According to rev-vdW-DF2, cyclo[CH2CH2CH2CHCH] adsorbed on Al-terminated NiAl(100) has a ΔE_ZPE upon adsorption of -0.03 eV, a total net Bader charge summed over the adsorbate atoms of -1.43 e, a ΔΦ_ads at an area of 1.0 nm² per adsorbate of -0.25 eV and an ω_max of the adsorbate (harmonic) of 2976 cm⁻¹.
According to HSE06 on r2SCAN+rVV10 geometries, a 6-layer stack of WS2 in AbA BcB AbA CaC AbA BcB stacking (sites lettered from the bottom, anions in capitals) (remark: not checked against measurements) has a layer 5 character of the conduction-band minimum (bottom layer = 1) of 0.00 % and a layer 6 character of the conduction-band minimum (bottom layer = 1) of 0.00 %.
At the PW6B95-D3(BJ)//ωB97X-D3(BJ) level, the gas-phase ligand-exchange reaction RuOF4 + SiCl4 → RuOClF3 + SiCl3F (remark: not checked against measurements) shows a Δ‡H at 298 K (singlet PES, referenced to separated reactants) of 53.1 kJ/mol.
At the RPBE on r2SCAN+rVV10 geometries level, a shorted capacitor of polar (Pca21) Hf0.5Zr0.5O2 (001) between Mo(110) electrodes (8 cation planes thick, ordered alloy, bcc Mo strained to fit the film, single domain, polarization counted from cubic fluorite, with Si in place of all the outermost cations at its top interface, polarized away from the top interface) (remark: not checked against measurements) shows a top-contact Schottky barrier for electrons minus that of the stoichiometric contact of 0.10 eV.
At the rev-vdW-DF2 level, the band of the rock of SiH2 bonded to Cl and Ge (one mode per cell) at the reacting site after the step SiH3Cl(g) → SiH2Cl* + H* (at neighbouring atoms of two dimers in one row (bare Si and bare Ge)) on bare Si(001)-2×1 (2.4 nm² surface cell) (remark: not checked against measurements; the product may have lower forms) shows a surface-normal component of the infrared intensity per cell of 0.0 km/mol.
According to DD-PBE0, a-In-Ga-Zn-O (In:Ga:Zn = 2:3:1) containing an O_i defect (site that relaxes to a peroxide ion in charge state 0, with one O bonded to Ga at 1.90 Å and In at 2.16 Å and the second O to Ga at 1.94 Å and Zn at 2.18 Å, EF = E_CBM, μ referenced to ½O2) (remark: a learned potential made the glass; not checked against measurements, and a related check on crystals missed; one site in one model) has an energy required to form the defect in charge state 0 of 0.95 eV.
At the ωB97M-V/C-PCM//B3LYP-D4 level, Ge–Si bond cleavage in GeH2(SiH3)-SiH3 (a cluster model of SiGe) by OH⁻ in aqueous solution (no explicit water beyond the model, etchant concentration 1 mol·L⁻¹, direct mechanism, no adduct formed) (remark: this method missed its lab check; with so few waters the separated reactants lie too high, so the etchant seems too reactive) shows a Gibbs free energy of association of the separated reactants into the reactant complex at 25 °C of 19.8 kJ/mol, a relative free energy of the post-cleavage intermediate carrying a new group on its center (25 °C, sum of isolated reactants set to zero) of 20.6 kJ/mol, a Gibbs free energy change from the isolated reactants to the second transition state (hydrogen transfer) at 25 °C of 54.1 kJ/mol and a G_rel of the product complex (25 °C, reference: infinitely separated reactants) of 6.2 kJ/mol.
According to r2SCAN+rVV10, the reaction Ga* + 3 F* + 3 H(Me2amd)(g) → Ga vacancy + Ga(Me2amd)3(g) + 3 HF(g) (Me2amd = N,N'-dimethylacetamidinate) at a top Ga atom (originally bonded to 5 F) on GaF3(01-12) at its fivefold site (2.01 nm² cell) (remark: this method missed its lab check on which materials etch) has an overall energy of reaction per atom etched of 4.83 eV.
At the r2SCAN molecular dynamics level, a struck O lattice atom in hafnium(IV) oxide (baddeleyite-type P2_1/c (a < b < c, β = 99°), 4-fold coordinated by Hf, 192 atoms, T = 0 K, PKA direction ~3° from a bond line, directed away from the bonded atom, 43° from the direction toward a bonded neighbour, 129° from c, passing 0.9 Å from the O atom 3.7 Å ahead) shows a largest single-atom E_kin excluding the struck atom, following a recoil of 11.9 eV of 2.3 eV, a largest single-atom E_kin excluding the struck atom, following a recoil of 14.3 eV of 2.6 eV, a largest single-atom E_kin excluding the struck atom, following a recoil of 17.2 eV of 2.5 eV, a largest single-atom E_kin excluding the struck atom, following a recoil of 20.6 eV of 1.8 eV, a largest single-atom E_kin excluding the struck atom, following a recoil of 24.8 eV of 2.1 eV and a largest single-atom E_kin excluding the struck atom, following a recoil of 29.7 eV of 2.2 eV.
At the PBEsol level, a 5-atom Ag cluster on β-Si3N4(10-10) with 4.5 NH2 and 4.5 NH per nm² (lowest form found, unreacted with the surface) (remark: the same calculation in r2SCAN+rVV10 missed its lab check) shows an energy per atom to break the cluster up completely into isolated adatoms on the surface of 1.29 eV, a single-atom removal energy, referenced to an isolated adatom on the surface of 0.99 eV, an excess energy per atom relative to the bulk metal of 1.25 eV, an E_bind per atom, free-atom reference (positive = stable) of 1.84 eV and an energy to split into supported clusters of 3 and 2 atoms of 0.53 eV.
At the HISS level, a substitutional sulfur impurity at the oxygen site in rutile tin(IV) oxide (P4_2/mnm) (total magnetization (μB): 0 for q = +6, 1 for q = +5, metastable minimum for q = +5) (remark: it has rearranged away from the named sites; one charge is never the lowest (negative U); the same atoms are lower as another defect; an unsure charge correction; one vibration describes it poorly; from an extrapolated curve; such values missed their lab check) shows a Huang–Rhys factor on the q = +5 potential energy surface, starting from the q = +6 structure of 110.
At the HISS level, Cl on O's site in amorphous Ga-Zn oxide (Ga:Zn = 2:1) (at an O site originally bonded to Ga at 1.82 Å, Ga at 1.84 Å, Zn at 1.95 Å) (remark: a learned potential made the glass; not checked against measurements; one site in one model; one of its charges may have a lower form; includes a lasting rearrangement of the glass) shows a (+/-) CTL below the CBM of -0.46 eV.
At the ωB97M-V//ωB97X-D3(BJ) level, the gas-phase dissociation W(CO)5(PMe3)⁺ → W(CO)4(PMe3)⁺ + CO (remark: not checked against measurements; far from the other functionals) shows an energy change on dissociation at 0 K of 1.74 eV.
At the LAK on r2SCAN geometries level, a Zn atom (bonded to 4 O; 2.65 Å from the defect) at an O vacancy with one H 2.1 Å away (charge -1; as H on metal; the missing O was bonded to 2 In and 2 Zn; the metals nearest to the vacant site are In at 1.4 Å, Zn at 2.2 Å, Zn at 2.6 Å, Zn at 2.7 Å and In at 2.7 Å) in amorphous In-Ga-Zn-O (In:Ga:Zn = 5:1:6) (remark: such values missed their lab check; a learned potential made the glass; the structure isn't a minimum in HSE06; it may ionize in a larger cell; metals trap two of the electrons, and in HSE06 such forms are almost never as stable as charge +1) shows a ⁶⁷Zn quadrupole coupling C_Q (eQV_zz/h) of 21.2 MHz.
At the HISS level, O-site C with added H close to the a-Al2O3/a-InGaZnO4 interface (a-InGaZnO4 side of interface 1, d = 6.9 Å) (remark: one site in one model; one charge is only metastable; includes a wider rearrangement of the stack; an unsure charge correction; its depth differs with its charge; the same calculation in HSE06 missed its lab check) shows a (+5/+4) charge transition level above the VBM of amorphous InGaZnO4 of 5.66 eV.
According to HSE06, Fe on Ga's site next to interstitial Li in beta-Ga2O3 (C2/m) (charge +1, spin 5/2, on the Ga site with 6 O at a mean 2.00 Å, about C1 symmetry, nucleus: Fe with 6 O at 1.94 to 2.15 Å, part of the defect and with the most spin) has a spin density integrated over the atom's Voronoi cell of 4.317 electrons, a s-orbital spin population in the atom's PAW sphere of 0.013 electrons, a p-orbital spin population in the atom's PAW sphere of 0.020 electrons and a d-orbital spin population in the atom's PAW sphere of 4.245 electrons.
At the r2SCAN+rVV10 level, a free-standing (0001) film of 4 cation layers cut from hexagonal (P-3m1) La2O3 (F-substituted ending, 1 times 2 F in place of one O, per face per 53 Å² cell, 2×2, hkl relative to a 3.9 Å × 3.9 Å × 6.1 Å cell) (remark: not checked against measurements; it may have no barrier to the lower form; only metastable) shows a mean cation q_Bader (cation layer 1 from the higher-E_vac face) of 2.12 e, a mean cation q_Bader (cation layer 2 from the higher-E_vac face) of 2.07 e, a mean cation q_Bader (cation layer 3 from the higher-E_vac face) of 2.08 e and a mean cation q_Bader (cation layer 4 from the higher-E_vac face) of 2.12 e.
According to r2SCAN+rVV10, the band of the bend of OH bonded to Ga and In (the lower in wavenumber of 2 such; one mode per cell) at the reacting site before the step O-GaMe2* + H2O → O-GaMe(OH)* + CH4 (earlier: GaMe3 binds at O-H and loses Me as CH4) on amorphous InGaZnO4 slab bearing 6.9 OH per square nanometer of surface (1.2 nm² surface cell) (remark: not checked against measurements; one small patch, and a learned potential made the glass) has a surface-normal component of the infrared intensity per cell of 1.0 km/mol.
According to G0W0@ωB97X-D3(BJ)//ωB97X-D3(BJ), gaseous [ZnF2]2 (name: zinc difluoride dimer) has a negative of the energy of occupied level 1 relative to vacuum, counted from the highest, degenerate levels grouped of 13.7 eV.
At the optB88-vdW//rev-vdW-DF2 level, SiH2CH3 on the Si-terminated (112) surface of tetragonal MoSi2 bearing 2.4 (CH3)3CN species per nm² (supercell area of 1.65 nm²) (remark: the same calculation in rev-vdW-DF2 missed its lab check on clean surfaces; the clean surface's cell may differ in width) shows a change in adsorption energy relative to the clean surface (positive = weaker binding) of 0.53 eV.
At the ωB97X-D3(BJ) level, the gas-phase adduct of Ga(CH3)2(NH2) with NH3 preceding protonolysis to Ga(CH3)(NH2)2 and CH4 (multiplicity = 1) shows an entropy minus the summed entropies of the isolated reactants, all at 1 bar and 298 K of -136.3 J/(mol K) and a Hirshfeld group charge Q of the atoms originating from the first reactant of -0.25 e.
At the r2SCAN on HSE06 geometries level, C on Si's site next to interstitial K in α-quartz SiO2 (P3221) (charge 0, spin 1/2, about C1 symmetry, nucleus: Si with 4 O at 1.59 to 1.64 Å, 2.74 Å from the atom with the most spin) shows a spin density integrated over the atom's Voronoi cell of 0.004 electrons.
According to PBEsol on HSE06 geometries, Li on Ga's site next to Mn on Ga's site in wurtzite GaN (P63mc) (charge -2, spin 2, about Cs symmetry, nucleus: Ga with 4 N at 1.92 to 1.96 Å, 3.2 Å from the atom with the most spin, mean of 2 alike) has an e²qQ/h for ⁶⁹Ga of -5.60 MHz and a spin density integrated over the atom's Voronoi cell of 0.015 electrons.
At the HSE06 ΔSCF level, an O atom (bonded to 1 Si at 1.60 Å and 1 Ga at 1.84 Å with an angle of 129°; 2.9 Å from the defect's centre; 1.0 Å into the amorphous SiO2 from the interface) at an N vacancy (charge -1; 0.6 Å into the GaN from the interface) in a stack of SiO2 on (1-100)-oriented GaN (remark: atoms' shifts narrowly missed their lab check; one small model of the interface) shows a ΔEB(O 1s) referenced to the average line position inside the a-SiO2 layer without the defect of -2.18 eV.
According to HSE06, a complex of a substitutional carbon impurity at the aluminum site and a substitutional magnesium impurity at the aluminum site in alpha-aluminum(III) oxide (R-3c) (+2 charge state, S = 1, near-C1 symmetry) has a sum of Al atomic spin populations of -0.03 electrons, a sum of C atomic spin populations of 0.00 electrons, a sum of Mg atomic spin populations of 0.00 electrons and a sum of O atomic spin populations of 2.03 electrons.
At the r2SCAN level, a complex of a substitutional germanium impurity at the yttrium site and a substitutional silicon impurity at the yttrium site in cubic yttrium sesquioxide (Ia-3) (charge -2, on the Y site with 6 O at 2.25 to 2.33 Å, atom: Ge with 2 O at 1.95 to 1.97 Å and 1 Si at 2.58 Å, part of the defect) shows a ground-state q_Bader(Ge) of 0.88 e.
At the r2SCAN+rVV10 on rev-vdW-DF2 geometries level, an ordered monolayer of the alkyne C14H26 (R-C≡CH → RCC* + ½ H2, R = dodecyl) on bare Ag(111) surface (areal density 3.97 nm⁻², 2-molecule supercell) (remark: not checked against measurements) shows a SAM formation energy per molecule vs the unfunctionalized surface and gas-phase precursor (negative if exothermic) of -1.17 eV and a substrate work function before coating of 4.55 eV.
At the RPBE on r2SCAN geometries level, Pt(i) migration in tetragonal dimolybdenum nitride (I4_1/amd) (remark: not checked against measurements; the host's order may not be its lowest; the perfect host can distort, which makes this less sure; a lower, disordered structure isn't counted) shows a migration energy for three-dimensional diffusion of 2.06 eV and a solution energy at the highest saddle point, relative to bulk Pt of 6.03 eV.
At the HISS level, the P_Si–H complex near the Si(001)/Si4O5N2 interface (1.0 Å from interface 1 on the Si side) (remark: one site in one model; a metastable level in HSE06; the same calculation in HSE06 missed its lab check) shows a thermodynamic transition level ε(+2/+1) relative to the Si valence band maximum of 0.52 eV and a thermodynamic transition level ε(+1/0) relative to the Si valence band maximum of 0.02 eV.
At the r2SCAN+rVV10 level, a cluster of 5 Fe atoms on bare CoSi2(111) ending in Si-Co-Si (remark: this method missed its lab check; reactions weren't searched for, so a lower one may exist) shows an energy difference E(surface bonds broken) − E(lowest intact form) of 0.08 eV.
At the TASK on r2SCAN geometries level, monoclinic β-Ga2O3 (C2/m) with 4.17% of the Ga atoms replaced by Re (1.6×10²¹ cm⁻³) (charge-neutral periodic doping, site bonded to 6 oxygen atoms, cell fixed to the undoped r2SCAN lattice, dopant site symmetry m, no spin-orbit interaction) (remark: the same calculation in HSE06 missed its lab check; dopant states pin the Fermi level, so the carrier count is an estimate) shows a calculated doping-induced band gap change between the host-like band edges of 0.087 eV.
At the HSE06 ΔSCF on HSE06+D3(BJ) geometries level, an Al atom (bonded to 6 O at 1.81 to 2.08 Å; 2.0 Å from the defect's centre; 3.4 Å into the amorphous Al2O3 from the interface) at an O dangling bond (backed by one Al) (charge -1; 1.7 Å into the amorphous Al2O3 from the interface) in a stack of amorphous Al2O3 on monolayer WSe2 (remark: atoms' shifts narrowly missed their lab check; one small model of the interface; includes a wider rearrangement of the stack; a bond of the stack has broken; the defect has rebonded away from its first site; the frozen core made Al's shifts 12% off in test molecules) shows a ΔEB(Al 2p) referenced to the average line position inside the a-Al2O3 layer without the defect of -0.76 eV.